Computed values

amorphous In-Zn oxide (In:Zn = 5:1), O atom (bonded to 4 In; to 3 In without the defect; 3.42 Å from the defect) at interstitial H (charge -1; as a hydroxyl; nearest metals Zn at 2.4 Å, In at 2.6 Å, In at 2.6 Å, In at 2.7 Å and In at 2.9 Å) by HSE06 on r2SCAN geometries (remark: such values missed their lab check; a learned potential made the glass; metals trap two of the electrons, and in HSE06 such forms are almost never as stable as charge +1; includes a lasting rearrangement of the glass; the sign means little, as η is near 1) -> quadrupole coupling C_Q of ¹⁷O 2.73 MHz